* cubic double perovskite NbAlSr2O6: DFT-r2SCAN B_0 185 GPa
* Mn9Nb2Ge8 (Pnma): DFT-r2SCAN ρ_calc 7.53 g/cm³, energy above the lowest-energy combination of other phases 7 meV atom⁻¹, atomisation energy per atom 4.08 eV/atom, Fermi-level density of states 0.46 per eV per atom
* Rb2MnH3P2O8F2 (P21): r²SCAN+U (remark: the magnetic order is undecided) total magnetic moment per atom 0.22 μ_B/atom
* SrLiAsO4 (Pna21): DFT-r2SCAN ΔE_f -2.30 eV/atom
* Mn5FeCo6 (Cmmm): PBEsol+DMFT at 600 K with a fixed double counting, paramagnetic paramagnetic DMFT band gap 0.0 eV, max. local √⟨m_z²⟩ (DMFT) 3.48 μB, largest long-lived local moment along one axis in paramagnetic DMFT 3.25 μB
* CsAsCl4 (Pbcm): DFT-r2SCAN shear modulus of elasticity 4 GPa, Young's modulus E 11 GPa
* InNaSe2 (R-3m): AFQMC on cohesion (with the RPA's size correction) atomisation energy per atom calculated with AFQMC 3.23 eV/atom, correlation fraction of the cohesive energy (E_coh^corr/E_coh) 42.1 %
* ZnBa2Si2O7 (P-421m): DFT-r2SCAN total magnetic moment per atom 0.00 μ_B/atom